First-principles data

DFT-PBEsol gives a neutral Mo-on-Ru antisite (next to 3 Mo, 8 Ru and 1 W) in WMoRu6 (space group P-3m1) (48-atom cell, from the pure elements) a formation energy of 0.54 eV.
HISS gives a cadmium atom occupying a copper lattice site (Cd_Cu) in cubic CuPt7 (space group Fm-3m) (substitution level 1/4) a density of states within about 0.4 eV of the Fermi level of 0.765 states/eV per atom.
DFT (LDA) predicts that a (100)-oriented orthorhombic Zn2Hg3Te5 surface (space group Imm2) (slab thickness = 8.9 Å) (remark: doubtful: it includes the strain energy of another functional's geometry) has a surface energy of 0.30 J/m².
optB88-vdW gives trigonal Mo5WTa2N8 (space group P3m1) a density of states within about 0.4 eV of the Fermi level of 0.370 states/eV per atom.
SOGGA gives a silver atom occupying a palladium lattice site (Ag_Pd) in tetragonal palladium(IV) fluoride (space group I4_1md) (substitution level 1/8) (remark: doubtful: it includes the strain energy of another functional's geometry) a substitution energy of 2.01 eV.
DFT-HSE06 gives a (100)-oriented orthorhombic Ga5NAs4 surface (space group Imm2) (slab thickness = 7.7 Å) an ionization potential of 5.71 eV.
DFT-PBEsol predicts that tetragonal Ag4NaCl5 (space group I4/mmm) has a mean electron effective mass of 0.28 electron masses.
rev-vdW-DF2 predicts that a copper atom occupying a nickel lattice site (Cu_Ni) in cubic Ni3Ta (space group Pm-3n) (substitution level 1/24) (remark: doubtful: it includes the strain energy of another functional's geometry) has a substitution energy of 0.29 eV.
HSEsol predicts that orthorhombic Rh3W (space group Pmmn) has a density of states within about 0.2 eV of the Fermi level of 0.621 states/eV per atom.
DFT-HSE06 gives Re substituting for Ge (site 2 of 2) in Ge3N4 (space group P31c) (1 in 12) a computed widest gap near the Fermi level of 1.537 eV, a computed gap between filled and empty levels of 1.537 eV and a net spin moment of the cell of 1 μB.
HSE12s+SOC gives tetragonal GaInIr2 (space group P4/mmm) a computed band gap of 0.00 eV.
HSE12 gives an arsenic atom occupying a sulfur lattice site (As_S) in a sheet of SnSSe (substitution level 1/12) a computed widest gap near the Fermi level of 1.317 eV, a computed gap between filled and empty levels of 1.317 eV, a net spin moment of the cell of 1 μB and a largest spin moment on one atom of 0.454 μB.
DFT-r2SCAN predicts that the neutral oxygen self-interstitial (O_i) in rhombohedral AlScLu2O6 (space group R3) (periodic cell with 40 atoms) has a largest shift of a host atom of 0.203 Å.
DFT-PBEsol predicts that orthorhombic Sn3Lu5O (space group Fmmm) has a density of states within about 0.4 eV of the Fermi level of 0.586 states/eV per atom.
rev-vdW-DF2 gives a silicon atom occupying an arsenic lattice site (Si_As) (4-fold site) in tetragonal Rh4MgCa2As3 (space group P-4m2) (substitution level 1/12) a density of states within about 0.4 eV of the Fermi level of 0.458 states/eV per atom.
Experiment gives RuAsP (phase not stated) a band gap of 0.8 eV. DFT-r2SCAN gives RuAsP (space group P2/m) a computed widest gap near the Fermi level of 0.312 eV and a computed gap between filled and empty levels of 0.312 eV.
DFT-r2SCAN gives CsCdBr2Cl (space group P4/mmm) (remark: doubtful) a hole mass (harmonic mean over directions) of 0.538 m_e.
DFT-PBEsol gives a (11-20)-oriented hexagonal Cd2Dy surface (space group P6/mmm) (slab thickness = 4.9 Å) a work function of 3.65 eV.
DFT-r2SCAN gives an iron atom occupying a copper lattice site (Fe_Cu) in trigonal Al3Cu2NiZr3 (space group P31m) (substitution level 1/6) a substitution energy of 0.68 eV.
DFT-r2SCAN predicts that monoclinic Sc4SbTe3S (space group Cm) has a volume of 26.1 Å³ per atom.
r²SCANh gives the neutral vanadium self-interstitial in trigonal TlGeVCl6 (space group P312) (periodic cell with 27 atoms) a computed widest gap near the Fermi level of 2.021 eV, a computed gap between filled and empty levels of 0.229 eV, a net spin moment of the cell of 11 μB and a largest spin moment on one atom of 2.516 μB.
DFT-HSE06 predicts that a cadmium atom occupying a gallium lattice site (Cd_Ga) in trigonal Ga2CrNb6 (space group P31m) (substitution level 1/6) has a substitution energy of 2.20 eV.
AM05 predicts that monoclinic Zn2Zr3Hf3O2 (space group Cm) has a density of states within about 0.4 eV of the Fermi level of 0.670 states/eV per atom.
DFT-PBEsol predicts that a (110)-oriented tetragonal Ni5Fe surface (space group P4/mmm) (slab thickness = 6.9 Å) has a surface energy of 2.67 J/m².
DFT-HSE06 gives a (100)-oriented tetragonal SnNi2U2 surface (space group P4/mbm) (slab thickness = 6.7 Å) a density of states within about 0.2 eV of the Fermi level of 0.315 states/eV per atom, a spin polarisation near the Fermi level of 14.59 % and a largest spin moment on one atom of 1.545 μB.
DFT-HSE06 gives a (100)-oriented tetragonal Pd7ScAs2 surface (space group I4/mmm) (slab thickness = 8.0 Å) (remark: doubtful: it includes the strain energy of another functional's geometry) a surface energy of 1.19 J/m².
DFT-PBEsol gives the (001) surface of SrNi4P2 (space group P42/mnm) (8.7 Å film) a surface energy of 1.57 J/m².
SevenNet-l3i5 (machine-learned potential) predicts that rhombohedral Zn4AgAu2 (space group R-3m) has a volume of 17.5 Å³ per atom.
DFT-r2SCAN gives the (10-10) surface of Y6GaAs2 (space group P-62m) (6.8 Å film) a surface energy of 0.79 J/m².
DFT-HSE06 predicts that a (100)-oriented orthorhombic cobalt monosilicide surface (space group Pnma) (slab thickness = 7.9 Å) has a computed band gap of 0.00 eV.
DFT-HSE06 gives Pb substituting for In (site 1 of 2) in Sc2In3AlN6 (space group P2/m) (1 in 6) (remark: doubtful: it includes the strain energy of another functional's geometry) a substitution energy of 2.66 eV.
DFT-r2SCAN predicts that In substituting for Zn in Zr2AuZn (space group I4/mmm) (1 in 8) has a lattice constant a of 4.292 Å, a lattice constant c of 8.297 Å, a mean distance from the doped site to its 12 nearest neighbours of 3.052 Å and a change in volume per atom of 1.206 %.